Computed values

Within PBEsol, MgHg3Se3Te (space group Amm2) is found to have a lowest optical phonon at the zone centre (negative if imaginary) of 14.09 cm⁻¹.